When the N-Cu pair (N_{O}–Cu_{i}) in alpha-Al2O3 (ground-state configuration in each charge state) is calculated with HSE06 (remark: the supercell may bias an open shell's anisotropy; not checked against measurements), the slope of defect formation energy vs. (001) biaxial tensile strain, charge state +2, Fermi level at VBM is 4 meV/%, the strain sensitivity of the defect formation energy under [100] uniaxial tensile stress, signed minimum over orientations (q = +2, Fermi level at VBM) is -3 meV/% and the maximum strain derivative of the defect formation energy over orientations, uniaxial tension along [100], charge state +2, Fermi level at the VBM is 9 meV/%.